DFT results

## BiZrY [P4/nmm]
DFT (PBE) results
formation energy: -0.59 eV atom⁻¹

## SnNa₂P₂ [Pnma]
hybrid DFT (HSE06) results
calculated energy band gap: 0.95 eV

## Sc4Sn2C [I4/mmm]
DFT (PBEsol) results
formation energy: -0.80 eV atom⁻¹

## PtLaGe [I4₁md]
DFT (r2SCAN) results
average volume per atom: 23.1 Å^3/atom